Simulation summary

With DFT (r2SCAN), we obtain for Fe₅PtPdNi₃ (Amm2) a net spin moment of 1.72 μB/atom.